1. Ga2Al3P4As (space group Imm2): PBEsol average volume per atom 21 Å³ per atom
2. Ag1 Au1 Sc1 (space group I4mm), [110] axis strained uniaxially by -1%: r²SCAN+SOC average volume per atom 18 Å³ per atom
3. Ca1 Ir4 Y1 (space group F-43m), ε_biax = +2% in the (001) plane: r²SCAN average volume per atom 18 Å³ per atom
4. Be1 Se1 Te4 Zn4 (space group Imm2): r²SCAN average volume per atom 26 Å³ per atom
5. Cd3 Se2 Te1 (space group P3m1): WC average volume per atom 30 Å³ per atom
6. Ag1 Au5 (space group P-6m2): r²SCAN average volume per atom 17 Å³ per atom
7. Hf1 Mo2 Nb1 (space group P4/mmm): TPSS average volume per atom 17 Å³ per atom
8. AlLaZnIn2 (space group I-4m2): r²SCAN average volume per atom 24 Å³ per atom
9. Cd2 O1 Te1 (space group I-42d), ε_biax = +1.5% in the (001) plane: PBEsol average volume per atom 23 Å³ per atom
10. Cu1 Hf4 Zr1 (space group P4/mmm): LDA average volume per atom 19 Å³ per atom
11. Bi2 O4 Sr1 (space group R-3m), [11-20] axis strained uniaxially by +3%: PBEsol+D3(BJ) average volume per atom 19 Å³ per atom
12. Ge1 I6 Na2 Sn1 (space group R3): PBEsol average volume per atom 37 Å³ per atom
13. Cd7 S5 Se2 (space group R3m): PBEsol average volume per atom 26 Å³ per atom
14. As4 Hg2 Si1 Sn1 (space group I-4): PBEsol average volume per atom 26 Å³ per atom
15. Ba1 Ca1 Sr2 Te4 (space group P2/m), ε_biax = -0.5% in the (100) plane: rev-vdW-DF2 average volume per atom 37 Å³ per atom
16. LuSc3Ti2Co6 (space group Cm): r²SCAN (remark: doubtful) average volume per atom 15 Å³ per atom
17. Cu2 Hf1 Rb2 S4 (space group C222): r²SCAN-L average volume per atom 24 Å³ per atom
18. As5 Ca5 P3 (space group Cm): LDA average volume per atom 23 Å³ per atom
19. Al1 Ir1 (space group P3m1): PET-OMat-S (machine-learned potential) average volume per atom 15 Å³ per atom
20. C1 Mg1 Sc1 Sn1 Ti1 (space group Pmmm): HSE03 average volume per atom 17 Å³ per atom
21. Bi5 Se12 Ti2 (space group C2/m): HSE06 average volume per atom 27 Å³ per atom
22. Ir3 Na3 S5 Se1 (space group Cm): PET-OMAD-S (machine-learned potential) average volume per atom 18 Å³ per atom
23. Al1 La1 Zn3 (space group I4mm): PET-OMat-S (machine-learned potential) average volume per atom 20 Å³ per atom
24. Ge4SnSSe4 (space group R3m): HISS (remark: doubtful: it relaxed to a cell whose proportions differ from the given one's by over 8%) average volume per atom 24 Å³ per atom